According to DD-r2SCAN, Ga on Si's site next to a vacancy of Si in 4H-SiC (P63mc) (on the hexagonal site of Si and the hexagonal site of Si, net spin 1 μB at charge 0 and 2 μB at charge -1, in a metastable form at charge -1) (remark: the same atoms are lower as another defect; may be a broken-symmetry spin state; the spin is unsure; the pair isn't bound at some charges; such barriers missed their lab check, and real ones can be far lower) has a classical thermal barrier for hole capture from the 1D configuration-coordinate model, starting charge state -1 of 0.32 eV and a Marcus-theory energy barrier to hole capture, initial charge -1 of 0.19 eV.
At the hybrid DFT (HSE06) level, an oxygen divacancy in monoclinic hafnium(IV) oxide (on the O site with 3 Hf neighbours at a mean 2.08 Å and the O site with 3 Hf neighbours at a mean 2.08 Å, net spin 1 μB at charge +3 and 0 μB at charge +2) (remark: the pair isn't bound at some charges; the host also self-traps holes; such barriers missed their lab check, and real ones can be far lower) shows a classical thermal barrier for hole capture from the 1D configuration-coordinate model, starting charge state +2 of 2.32 eV and a Marcus-theory energy barrier to hole capture, initial charge +2 of 1.49 eV.